First-principles data

Crystal	Symmetry	System	Method	Result
Zn2SnSiO6	R3	in the Zn2SnGeO6 lattice	DFT (PBEsol)	electron band mass 0.22 mₑ
Ga2Hf2O7	C2/m	-	DFT (PBEsol)	theoretical E_g (direct) 2.619 eV